| compound | symmetry | method | calculated band-gap energy [eV] |
|---|---|---|---|
| ordered KBa0.5Ca0.5Cl3 | P21/c, No. 14 | r2SCAN+rVV10 | 6.03 |